Calculated properties

Q: What does DFT-r2SCAN give for InSn3 [I4/mmm, #139] (remark: doubtful)?
A: The mixing enthalpy (reference states: In and Sn, both in space group I4/mmm) is 0.457 meV atom⁻¹.

Task: estimate the RPBE result for InSn [P4/mmm, #123] (remark: doubtful: it includes the strain energy of another functional's geometry).
Answer: mixing enthalpy (reference states: In and Sn, both in space group I4/mmm) 2.603 meV atom⁻¹